HfCu2Al in P6_3/mmc, Ge dopant on an Al site, site fraction 1/8
functional: LDA
remark: doubtful: it includes the strain energy of another functional's geometry
substitutional energy: 0.10 eV

PbSnS2 in R3m, Ge dopant on a Sn site, site fraction 1/7
functional: M05-2X
calculated widest band gap in the vicinity of the Fermi level: 2.830 eV
calculated E_gap (HOMO-LUMO): 2.830 eV
observed: undoped PbSnS2 (Pnma): optical gap = 1.05 eV

ordered Zr0.375Ti0.625Si in Pm, Ag dopant on a Ti site (site 5 of 5), 20% Ag doping
functional: v2-sregTM
DOS near EF (about ±0.4 eV): 0.513 states/eV per atom

Sn2PbSi3C4Ge2 in P1
functional: LDA
DOS near EF (about ±0.4 eV): 0.209 states/eV per atom

Ni4ZnO5 in C2/m, (100) surface, 12.8 Å film
functional: GGA-PBEsol
remark: not the ground state; doubtful
WF: 5.84 eV

Ta2PdS6 in C2/m, Si substituting for S (site 3 of 3), 1 in 18
functional: rVV10
DOS near EF (about ±0.4 eV): 0.234 states/eV per atom

VWGeSi3 in P4mm, (110) surface plane, 4.5 Å thick film
functional: r²SCAN
avg. NN distance rNN: 2.480 Å
height difference between the highest and lowest nuclei in the film: 3.070 Å
minimum distance between any two atoms: 2.434 Å

YNi2Cu4 in I4/mmm
functional: GGA-PBEsol
DOS near EF (about ±0.2 eV): 0.511 states/eV per atom
shear modulus (VRH average): 53.81 GPa
Young's modulus (Voigt–Reuss–Hill average): 143.9 GPa
C11: 202.8 GPa
C12: 147.4 GPa
C13: 88.32 GPa